Calculated properties

Q: What does r2SCAN+rVV10 give for layered hexagonal (held flat) GaN with In on 33.3% of the cation sites (clamped to the wurtzite phase's (0001) plane at -1% biaxial strain, one quasi-random Ga32In16N48 cell)?
A: The effective coordination number of Ga is 3.1, the average first-shell bond length of Ga is 1.848 angstrom, the effective coordination number of In is 3.5, the average first-shell bond length of In is 2.065 angstrom, the effective coordination number of N is 3.0 and the average first-shell bond length of N is 1.890 angstrom.

Q: What does HSE06 give for an O vacancy in the interfacial region of orthorhombic Hf0.5Zr0.5O2(100) on amorphous SiO2 (in orthorhombic Hf0.5Zr0.5O2, 0.4 Å from interface 2, at a mixed 1Hf/1Zr coordinated site) (remark: one site in one model; a metastable level; this method missed its lab check)?
A: The (+1/0) charge transition level above the a-SiO2 VBM is 4.97 eV and the depth of the (+1/0) defect level below the conduction band edge of amorphous SiO2 is 2.50 eV.

Task: estimate the TASK on r2SCAN geometries result for crystalline GaAs (F-43m) containing 6.25 Sn_Ga impurities per hundred Ga sites (1.4×10²¹ cm⁻³) (regularly spaced neutral dopants, constrained to the pristine r2SCAN cell, no SO coupling) (remark: not checked against measurements; the sampled k-points may miss some valleys).
Answer: EF − E_CBM of the pure host at equal electron concentration with a homogeneous compensating background charge 0.802 eV

Q: What does r2SCAN on PBEsol geometries give for oxygen atoms inserted at random interstitial positions in tetragonal Al3Zr (No. 139) (D0_23 structure, 12.0 defects per 100 lattice sites)?
A: The rough proportion of the projected density of states (PDOS) at the Fermi energy due to zirconium is 71 %, the rough proportion of the projected density of states (PDOS) at the Fermi energy due to aluminum is 23 % and the rough proportion of the projected density of states (PDOS) at the Fermi energy due to oxygen is 6 %.